First-principles data

- alpha-Al$_{2}$O$_{3}$, O self-interstitial (O$_{\mathrm{i}}$), charge -1, spin 1/2, about C2 symmetry, nucleus: Al with 6 O at 1.82 to 2.02 Å, 3.95 Å from the atom with the most spin, mean of 2 alike: PBEsol on HSE06 geometries (remark: this charge is never the stable one; the isotropic part lacks core polarization) isotropic ²⁷Al hyperfine coupling a 13.2 MHz, axial ²⁷Al hyperfine coupling b (A∥ = a + 2b) 1.29 MHz
- wurtzite AlN (P6$_{3}$mc), Ge incorporated on the N sublattice (GeN), charge 0, spin 1/2, about C1 symmetry, nucleus: Al with 4 N at 1.87 to 1.90 Å, 4.83 Å from the atom with the most spin: r²SCAN on HSE06 geometries (remark: rough, as it's sensitive to the k-mesh; the isotropic part lacks core polarization) isotropic ²⁷Al hyperfine coupling a 7.82 MHz, axial ²⁷Al hyperfine coupling b (A∥ = a + 2b) 1.79 MHz